When GaAlAsBi [R3m] is calculated with DFT (LDA), the atomic volume is 26.4 Å3/atom.
We ran PET-OMat-S (machine-learned potential) on Pb3SSeTe [I4mm] and found that its atomic volume is 31.4 Å3/atom.
We ran DFT (LDA) on In3Ga5As8 [Amm2] and found that its atomic volume is 24.1 Å3/atom.
We ran SevenNet-0 (machine-learned potential) on HfIrSi₂ [Pmn2₁] and found that its atomic volume is 15.5 Å3/atom.